Task: estimate the r2SCAN result for a neutral O interstitial in SrScAgSeTe2 in Cmcm (36-atom cell).
Answer: maximum atomic displacement in the host lattice 0.619 Å

Q: What does rVV10 give for a neutral hafnium vacancy (V<sub>Hf</sub>) (12-fold site) in ordered Hf<sub>0.5</sub>Zr<sub>0.5</sub>S<sub>1.5</sub>Te<sub>0.5</sub> in #10 (24 atoms per supercell)?
A: The maximum atomic displacement in the host lattice is 0.380 Å.

Q: What does r2SCAN give for a neutral B interstitial in Ba7Bi3O2 in I4/mmm (24-atom cell)?
A: The maximum atomic displacement in the host lattice is 0.960 Å.

Task: estimate the HSE06 result for neutral interstitial lithium (Li<sub>i</sub>) in hexagonal LaH<sub>3</sub>O<sub>3</sub> in #176 (28 atoms per supercell).
Answer: maximum atomic displacement in the host lattice 1.228 Å

Q: What does PBEsol give for a neutral O interstitial in W2MnB2 in P4/mbm (30-atom cell) (remark: not the ground state; doubtful)?
A: The maximum atomic displacement in the host lattice is 0.267 Å.

Q: What does r2SCAN give for a neutral native barium interstitial (Ba<sub>i</sub>) in Ba<sub>6</sub>PtS<sub>5</sub> in #12 (36 atoms per supercell)?
A: The maximum atomic displacement in the host lattice is 0.487 Å.

Q: What does r2SCAN give for neutral interstitial oxygen (O<sub>i</sub>) in NaFeAlH<sub>6</sub> in #149 (72 atoms per supercell)?
A: The maximum atomic displacement in the host lattice is 0.714 Å.

Q: What does r2SCAN give for a neutral B interstitial in Ti2Ni3Cu3 in R32 (32-atom cell)?
A: The maximum atomic displacement in the host lattice is 0.381 Å.

Q: What does r2SCAN give for neutral interstitial nitrogen (N<sub>i</sub>) in Zr<sub>4</sub>AlAs in #124 (24 atoms per supercell)?
A: The maximum atomic displacement in the host lattice is 0.080 Å.

Task: estimate the r2SCAN result for a neutral zinc-on-iridium antisite (Zn<sub>Ir</sub>) in Ir<sub>2</sub>AuZn<sub>3</sub> in #65 (24 atoms per supercell).
Answer: maximum atomic displacement in the host lattice 0.092 Å

Task: estimate the HSE06 result for a neutral Hf interstitial in Li2CaHfF8 in I-4 (24-atom cell).
Answer: maximum atomic displacement in the host lattice 1.265 Å

Q: What does r2SCAN give for neutral interstitial helium (He<sub>i</sub>) in MgLa<sub>2</sub>Pd<sub>2</sub> in #127 (30 atoms per supercell)?
A: The maximum atomic displacement in the host lattice is 0.343 Å.

Task: estimate the r2SCAN result for a neutral native chromium interstitial (Cr<sub>i</sub>) in MgCrF<sub>6</sub> in #149 (24 atoms per supercell).
Answer: maximum atomic displacement in the host lattice 0.262 Å

Q: What does r2SCAN give for a neutral native strontium interstitial (Sr<sub>i</sub>) in Ba<sub>2</sub>SrBr<sub>6</sub> in #157 (27 atoms per supercell)?
A: The maximum atomic displacement in the host lattice is 2.192 Å.

Q: What does r2SCAN give for neutral interstitial hydrogen (H<sub>i</sub>) in ordered YTa<sub>0.5</sub>Nb<sub>0.5</sub>Si in #115 (24 atoms per supercell)?
A: The maximum atomic displacement in the host lattice is 0.062 Å.

Q: What does r2SCAN+D3(BJ) give for a neutral selenium vacancy (V<sub>Se</sub>) in NbMoS<sub>2</sub>Se<sub>2</sub> in #187 (24 atoms per supercell) (remark: doubtful: the cells may differ in a second way, such as a distortion that only some of them made, so their differences needn't come from the stated change)?
A: The maximum atomic displacement in the host lattice is 0.057 Å.

Task: estimate the r2SCAN result for neutral interstitial hydrogen (H<sub>i</sub>) in ordered AlAs<sub>0.5</sub>Sb<sub>0.5</sub> in #166 (28 atoms per supercell).
Answer: maximum atomic displacement in the host lattice 0.261 Å

Task: estimate the r2SCAN result for neutral interstitial carbon (C<sub>i</sub>) in Ba<sub>2</sub>ScPbO<sub>6</sub> in #225 (30 atoms per supercell).
Answer: maximum atomic displacement in the host lattice 1.000 Å

Q: What does r2SCAN give for a neutral N interstitial in Sc2HfIr9 in P4/mmm (24-atom cell)?
A: The maximum atomic displacement in the host lattice is 0.114 Å.

Q: What does r2SCAN give for a neutral native nitrogen interstitial (N<sub>i</sub>) in Ni<sub>3</sub>N in #182 (24 atoms per supercell)?
A: The maximum atomic displacement in the host lattice is 0.110 Å.

Q: What does r2SCAN+D3(BJ) give for a neutral He interstitial in Ga2Te2BrI in Cm (36-atom cell)?
A: The maximum atomic displacement in the host lattice is 0.114 Å.

Q: What does r2SCAN give for a neutral oxygen vacancy (V<sub>O</sub>) in Sr<sub>2</sub>YAsO<sub>6</sub> in #148 (30 atoms per supercell)?
A: The maximum atomic displacement in the host lattice is 0.409 Å.

Q: What does r2SCAN give for a neutral native germanium interstitial (Ge<sub>i</sub>) in MgVGe in #129 (24 atoms per supercell)?
A: The maximum atomic displacement in the host lattice is 1.794 Å.

Q: What does HSE06 give for a neutral Mg interstitial in MgCdS2 in P3m1 (32-atom cell)?
A: The maximum atomic displacement in the host lattice is 1.814 Å.

Task: estimate the r2SCAN result for neutral interstitial nitrogen (N<sub>i</sub>) in Nb<sub>5</sub>Mo<sub>5</sub>Si<sub>6</sub> in #1 (32 atoms per supercell).
Answer: maximum atomic displacement in the host lattice 0.237 Å

Task: estimate the r2SCAN result for a neutral N interstitial in TaWN in P3m1 (27-atom cell).
Answer: maximum atomic displacement in the host lattice 0.167 Å

Task: estimate the r2SCAN result for a neutral native strontium interstitial (Sr<sub>i</sub>) in Sr<sub>6</sub>Mg<sub>2</sub>N in #225 (36 atoms per supercell).
Answer: maximum atomic displacement in the host lattice 1.182 Å

Q: What does r2SCAN give for neutral interstitial hydrogen (H<sub>i</sub>) in RuCu<sub>4</sub>Al<sub>5</sub> in #8 (30 atoms per supercell)?
A: The maximum atomic displacement in the host lattice is 0.158 Å.

Task: estimate the r2SCAN result for a neutral native niobium interstitial (Nb<sub>i</sub>) in NbNiSn in #216 (24 atoms per supercell).
Answer: maximum atomic displacement in the host lattice 0.131 Å

Q: What does r2SCAN give for a neutral C interstitial in CoNi7 in P-6m2 (24-atom cell)?
A: The maximum atomic displacement in the host lattice is 0.099 Å.

Q: What does r2SCAN give for a neutral Ba interstitial in Ba2BiNbO6 in R3 (30-atom cell)?
A: The maximum atomic displacement in the host lattice is 1.133 Å.

Task: estimate the r2SCAN result for a neutral S interstitial in Tl2PbHfS4 in C2/c (32-atom cell).
Answer: maximum atomic displacement in the host lattice 0.614 Å